grain-boundary diffusion of Y along the (10-12)[1-210] symmetric tilt boundary of hcp Ru | DFT (r2SCAN) (remark: this method missed its lab check) | vacancy-mediated migration barrier of substitutional Y on Ru sites along [1-210], as an Y–vacancy pair 2.61 eV | vacancy-mediated migration barrier of substitutional Y on Ru sites along [10-1-1], as an Y–vacancy pair 3.92 eV